First-principles data

When an O atom (bonded to 1 In and 2 Zn; to 1 In and 3 Zn without the defect; 3.91 Å from the defect) at interstitial H (charge +1; as a hydroxyl; nearest metals Zn at 2.4 Å, Zn at 2.4 Å, In at 2.7 Å, In at 2.7 Å and In at 2.7 Å) in low-density amorphous structure of InGaZnO$_4$ at 5.24 grams per cubic centimetre is calculated with HSE06 on r²SCAN geometries (remark: such values missed their lab check; a learned potential made the glass), the NQCC C_Q for ¹⁷O is 4.36 MHz.
We ran LAK on r²SCAN geometries on an O atom (bonded to 1 Ga and 2 Zn; 3.58 Å from the defect) at an O vacancy (charge 0; the missing O was bonded to 1 In and 3 Zn; nearest metals Zn at 1.5 Å, Zn at 1.7 Å, In at 1.9 Å, Zn at 2.5 Å and Zn at 3.6 Å) in amorphous multicomponent oxide with In, Ga and Zn cations in a mole ratio of 1:1:4 (remark: such values missed their lab check; a learned potential made the glass; the sign means little, as η is near 1) and found that its NQCC C_Q for ¹⁷O is -4.39 MHz.
We ran LAK on r²SCAN geometries on an O atom (bonded to 3 In; 1.62 Å from the defect) at an O vacancy holding two H (charge +2; as one H on metal and a hydroxyl; the missing O was bonded to 3 In and 1 Zn; nearest metals Zn at 1.9 Å, In at 2.1 Å, In at 2.2 Å, In at 2.4 Å and In at 3.6 Å) in amorphous multicomponent oxide with In, Ga and Zn cations in a mole ratio of 4:1:1 (remark: such values missed their lab check; a learned potential made the glass) and found that its NQCC C_Q for ¹⁷O is 1.18 MHz.
We ran DFT-r2SCAN on an O atom (bonded to 3 In; to 4 In without the defect; 2.96 Å from the defect) at interstitial H (charge -1; as H on metal; nearest metals In at 1.8 Å, In at 2.0 Å, Ga at 2.4 Å, In at 2.9 Å and In at 3.5 Å) in amorphous In-Ga mixed oxide with a molar In-to-Ga ratio of 3:1 (remark: such values missed their lab check; a learned potential made the glass; usually not the lowest form at this charge; includes a lasting rearrangement of the glass; the sign means little, as η is near 1) and found that its NQCC C_Q for ¹⁷O is -2.42 MHz and its η (EFG) is 0.98.
We ran LAK on r²SCAN geometries on an O atom (bonded to 3 Zn at 1.88 to 1.90 Å) in amorphous Ga-Zn oxide (Ga:Zn = 1:2) (defect-free, quenched sample 1) (remark: such values missed their lab check; a learned potential made the glass) and found that its NQCC C_Q for ¹⁷O is 3.65 MHz.
When an O atom (bonded to 2 In and 2 Zn at 1.98 to 2.25 Å) in amorphous multicomponent oxide with In, Ga and Zn cations in a mole ratio of 4:2:3 (pristine, quenched model 3) is calculated with HSE06 on r²SCAN geometries (remark: such values missed their lab check; a learned potential made the glass; the sign means little, as η is near 1), the NQCC C_Q for ¹⁷O is -2.29 MHz.
We ran LAK on r²SCAN geometries on an O atom (bonded to 3 In; 3.20 Å from the defect) at interstitial H (charge +1; as a hydroxyl; nearest metals In at 2.5 Å, In at 2.5 Å, In at 2.6 Å, In at 2.7 Å and In at 2.8 Å) in In$_2$O$_3$ with an amorphous structure (remark: such values missed their lab check; a learned potential made the glass) and found that its NQCC C_Q for ¹⁷O is 4.07 MHz.
We ran DFT-r2SCAN on an O atom (bonded to 2 In, 1 Ga and 1 Zn; 2.81 Å from the defect) at interstitial H (charge -1; as H on metal; nearest metals Ga at 1.6 Å, Zn at 1.9 Å, Zn at 2.3 Å, In at 3.0 Å and Zn at 3.2 Å) in amorphous In-Ga-Zn oxide (In:Ga:Zn = 1:1:2) (remark: such values missed their lab check; a learned potential made the glass; usually not the lowest form at this charge; includes a lasting rearrangement of the glass) and found that its NQCC C_Q for ¹⁷O is -2.10 MHz and its η (EFG) is 0.71.
When an O atom (bonded to 2 Ga and 2 Zn; 3.40 Å from the defect) at interstitial H (charge -1; as H on metal; nearest metals Zn at 1.8 Å, In at 1.8 Å, Zn at 3.0 Å, Ga at 3.0 Å and In at 3.0 Å) in amorphous In-Ga-Zn oxide (In:Ga:Zn = 2:1:2) is calculated with DFT-r2SCAN (remark: such values missed their lab check; a learned potential made the glass; usually not the lowest form at this charge; includes a lasting rearrangement of the glass), the NQCC C_Q for ¹⁷O is -3.11 MHz and the η (EFG) is 0.56.
When an O atom (bonded to 3 Ga at 1.80 to 2.08 Å) in Ga$_2$O$_3$ with an amorphous structure (pristine, quenched model 1) is calculated with r²SCAN with semicore states (remark: such values missed their lab check; a learned potential made the glass), the NQCC C_Q for ¹⁷O is -4.03 MHz.
We ran DFT-r2SCAN on an O atom (bonded to 3 In and 1 Ga; 3.24 Å from the defect) at interstitial H (charge -1; as H on metal; nearest metals In at 1.8 Å, In at 2.1 Å, In at 2.9 Å, In at 2.9 Å and In at 3.2 Å) in amorphous In-Ga-Zn oxide (In:Ga:Zn = 10:1:1) (remark: such values missed their lab check; a learned potential made the glass; usually not the lowest form at this charge) and found that its NQCC C_Q for ¹⁷O is 2.04 MHz and its η (EFG) is 0.58.
We ran DFT-r2SCAN on an O atom (bonded to 1 In and 3 Zn; 3.94 Å from the defect) at an O vacancy holding two H (charge +2; as one H on metal and a hydroxyl; the missing O was bonded to 2 In and 2 Zn; nearest metals Zn at 1.8 Å, Zn at 2.3 Å, In at 2.5 Å, In at 2.6 Å and Zn at 2.8 Å) in amorphous In-Zn mixed oxide with a molar In-to-Zn ratio of 1:3 (remark: such values missed their lab check; a learned potential made the glass) and found that its NQCC C_Q for ¹⁷O is -1.95 MHz and its η (EFG) is 0.64.
We ran LAK on r²SCAN geometries on an O atom (bonded to 3 Zn; 3.64 Å from the defect) at an O vacancy (charge 0; the missing O was bonded to 2 In and 2 Zn; nearest metals In at 1.5 Å, Zn at 1.9 Å, In at 2.6 Å, Zn at 3.0 Å and Zn at 3.0 Å) in amorphous In-Zn mixed oxide with a molar In-to-Zn ratio of 1:2 (remark: such values missed their lab check; a learned potential made the glass) and found that its NQCC C_Q for ¹⁷O is 4.41 MHz.
When an O atom (bonded to 3 In and 1 Zn; 2.66 Å from the defect) at an O vacancy (charge +2; the missing O was bonded to 3 In and 1 Ga; nearest metals Ga at 2.2 Å, In at 2.3 Å, In at 2.4 Å, In at 2.5 Å and Zn at 3.2 Å) in amorphous multicomponent oxide with In, Ga and Zn cations in a mole ratio of 3:1:2 is calculated with LAK on r²SCAN geometries (remark: such values missed their lab check; a learned potential made the glass), the NQCC C_Q for ¹⁷O is -1.81 MHz.
When an O atom (bonded to 1 In, 1 Ga and 2 Zn; 2.92 Å from the defect) at an O vacancy holding two H (charge +2; as one H on metal and a hydroxyl; the missing O was bonded to 3 In; nearest metals In at 1.8 Å, In at 2.5 Å, In at 2.7 Å, Zn at 3.3 Å and In at 3.5 Å) in amorphous multicomponent oxide with In, Ga and Zn cations in a mole ratio of 3:1:1 is calculated with HSE06 on r²SCAN geometries (remark: such values missed their lab check; a learned potential made the glass), the NQCC C_Q for ¹⁷O is -3.34 MHz.
When an O atom (bonded to 1 In and 3 Zn; 3.43 Å from the defect) at interstitial H (charge -1; as a hydroxyl; nearest metals Zn at 2.5 Å, Zn at 2.6 Å, Zn at 2.7 Å, In at 2.8 Å and Zn at 3.0 Å) in amorphous In-Zn mixed oxide with a molar In-to-Zn ratio of 1:1 is calculated with DFT-r2SCAN (remark: such values missed their lab check; a learned potential made the glass; it may ionize in a larger cell; metals trap two of the electrons, and in HSE06 such forms are almost never as stable as charge +1; includes a lasting rearrangement of the glass), the NQCC C_Q for ¹⁷O is -1.04 MHz and the η (EFG) is 0.73.
When an O atom (bonded to 3 Ga; to 1 In and 2 Ga without the defect; 3.14 Å from the defect) at interstitial H (charge -1; as a hydroxyl; nearest metals Ga at 2.4 Å, In at 2.7 Å, In at 2.8 Å, In at 2.8 Å and In at 3.2 Å) in amorphous In-Ga mixed oxide with a molar In-to-Ga ratio of 2:1 is calculated with HSE06 on r²SCAN geometries (remark: such values missed their lab check; a learned potential made the glass; it may ionize in a larger cell; metals trap two of the electrons, and in HSE06 such forms are almost never as stable as charge +1), the NQCC C_Q for ¹⁷O is 5.44 MHz.
We ran HSE06 on r²SCAN geometries on an O atom (bonded to 3 In; 2.72 Å from the defect) at an O vacancy holding two H (charge +2; as one H on metal and a hydroxyl; the missing O was bonded to 4 In; nearest metals In at 2.1 Å, In at 2.2 Å, In at 2.7 Å, In at 3.1 Å and In at 3.5 Å) in amorphous In-Zn mixed oxide with a molar In-to-Zn ratio of 2:1 (remark: such values missed their lab check; a learned potential made the glass) and found that its NQCC C_Q for ¹⁷O is 4.89 MHz.
When an O atom (bonded to 2 In and 2 Ga; 2.32 Å from the defect) at an O vacancy (charge 0; the missing O was bonded to 1 In and 2 Ga; nearest metals Ga at 1.4 Å, Ga at 2.0 Å, In at 2.1 Å, Ga at 3.4 Å and Ga at 3.4 Å) in amorphous In-Ga mixed oxide with a molar In-to-Ga ratio of 1:2 is calculated with LAK on r²SCAN geometries (remark: such values missed their lab check; a learned potential made the glass), the NQCC C_Q for ¹⁷O is -4.20 MHz.
We ran HSE06 on r²SCAN geometries on an O atom (bonded to 2 Ga and 1 Zn; 2.88 Å from the defect) at an O vacancy (charge +2; the missing O was bonded to 1 Ga and 3 Zn; nearest metals Zn at 2.2 Å, Ga at 2.5 Å, Zn at 2.6 Å, Zn at 2.7 Å and Zn at 3.4 Å) in amorphous multicomponent oxide with In, Ga and Zn cations in a mole ratio of 1:3:6 (remark: such values missed their lab check; a learned potential made the glass) and found that its NQCC C_Q for ¹⁷O is 5.82 MHz.
When an O atom (bonded to 3 In at 2.07 to 2.12 Å) in amorphous multicomponent oxide with In, Ga and Zn cations in a mole ratio of 5:1:3 (pristine, quenched model 3) is calculated with DFT-r2SCAN (remark: such values missed their lab check; a learned potential made the glass), the NQCC C_Q for ¹⁷O is 4.86 MHz and the η (EFG) is 0.29.
We ran LAK on r²SCAN geometries on an O atom (bonded to 1 In and 2 Ga; 2.56 Å from the defect) at an O vacancy (charge +2; the missing O was bonded to 3 Ga; nearest metals Ga at 2.5 Å, Ga at 2.6 Å, Ga at 2.8 Å, Zn at 3.5 Å and Ga at 3.6 Å) in amorphous multicomponent oxide with In, Ga and Zn cations in a mole ratio of 1:2:1 (remark: such values missed their lab check; a learned potential made the glass; includes a lasting rearrangement of the glass) and found that its NQCC C_Q for ¹⁷O is 4.81 MHz.
We ran LAK on r²SCAN geometries on an O atom (neighbours Ga at 1.82 Å (which has 5 O), Ga at 1.83 Å (5 O), Zn at 1.97 Å (4 O); 2.44 Å from the defect) at an O vacancy holding two H (charge 0; as two H on metals; the missing O was bonded to 2 Ga and 2 Zn; nearest metals Zn at 1.8 Å, Ga at 2.0 Å, Ga at 2.1 Å, Zn at 2.3 Å and Ga at 3.3 Å) in amorphous Ga-Zn mixed oxide with a molar Ga-to-Zn ratio of 5:1 (remark: such values missed their lab check; a learned potential made the glass) and found that its NQCC C_Q for ¹⁷O is 4.87 MHz and its η (EFG) is 0.42.
When an O atom (bonded to 2 In and 1 Ga at 1.84 to 2.14 Å) (the lower in coupling of 2 such) in amorphous In-Ga mixed oxide with a molar In-to-Ga ratio of 1:1 (pristine, quenched model 2) is calculated with DFT-r2SCAN (remark: such values missed their lab check; a learned potential made the glass; the sign means little, as η is near 1), the NQCC C_Q for ¹⁷O is -4.58 MHz and the η (EFG) is 0.93.